First-principles data

With rev-vdW-DF2, we obtain for SiH3CH3* → SiH2CH3* + H* on NiSi(111) (Ni/Si-terminated) with 1.9 nm⁻² of preadsorbed N,N'-dimethylacetamidinate (1.54 nm² cell, Me-amd: N,N'-dimethylacetamidinate) (remark: the search may have missed a lower arrangement of the layer) a stretched Si-H bond length in the TS geometry (bond breaking) of 1.59 Å, an imaginary frequency of the transition state (magnitude, rigid slab) of 109 1/cm, a net atomic Bader charges summed over the adsorbate in the transition state of -0.08 e and a ZPE correction to Ea,fwd of -0.02 eV. Calculations on SiH2CH3* → SiHCH3* + H* on the Mo/Si-terminated (110) surface of tetragonal MoSi2 with rev-vdW-DF2 yield a stretched Si-H bond length in the TS geometry (bond breaking) of 2.77 Å, an imaginary frequency of the transition state (magnitude, rigid slab) of 36 1/cm, a net atomic Bader charges summed over the adsorbate in the transition state of -0.39 e and a ZPE correction to Ea,fwd of -0.07 eV. Calculations on the reaction SiH4* + F* → SiH3* + HF* on Si-terminated IrSi(011) (axes b < a < c) precovered with 5.1 F per nm² (periodic surface cell of 1.57 square nanometres) with rev-vdW-DF2 (remark: the barrier may be too high, as the path starts above the reactants' lowest state; DFT didn't follow the whole path) yield a stretched Si-H bond length in the TS geometry (bond breaking) of 2.15 Å, a forming H-F bond distance at the TS of 1.33 Å, an imaginary frequency of the transition state (magnitude, rigid slab) of 921 1/cm, a net atomic Bader charges summed over the adsorbate in the transition state of 0.09 e and a ZPE correction to Ea,fwd of -0.06 eV.